Simulation summary

Within r2SCAN+rVV10, C16H18N4S2 [P21/c] is found to have a volume of 10 Å³ per atom.